First-principles data

- threefold-coordinated Ge atom bonded to two Ge and one O, close to the Al₂O₃/Ge(001) interface, 0.9 Å into the Ge from interface 1, the upper (001) face of Ge against Al2O3, total charge +1, reaction: Ge-H + H on an anion → bare Ge + H2: r2SCAN (remark: one path at one site in one model; not checked against measurements) energy of the initial state relative to the neutral dangling bond alone, H2 in the gas and a hole at the valence edge of Ge -0.86 eV, energy of the transition state relative to the neutral dangling bond alone, H2 in the gas and a hole at the valence edge of Ge 0.80 eV
- reaction HBr* → Br* + H* on Si-terminated ZrSi2(021) (axes c < a < b): r2SCAN+rVV10//rev-vdW-DF2 (remark: not checked against measurements) reaction energy (each species adsorbed separately) -2.25 eV